Simulation summary

VMo3S7Se [Cm]
functional: DFT (r2SCAN)
density of states within about 0.4 eV of the Fermi energy: 0.283 states/eV per atom

SrSnZr2O6 [R3], at a pressure of 4 GPa
functional: DFT (PBEsol)
V/N: 14 A^3/atom